First-principles data

When XeF2 at the θ-TaN(0001) surface, fully NH-terminated on the next N sites (coverage 1.12 per nm², reacted: split into Xe (unbound) and 2 × HF (with H from the surface, unbound), 2 Xe-F bonds opened) is calculated with r²SCAN+rVV10 (remark: an idealized termination), the shortest bond length between an F atom of the adsorbate and an H atom of the surface is 0.97 Å and the shortest H···N hydrogen-bond distance (adsorbate F-H donor) is 1.59 Å.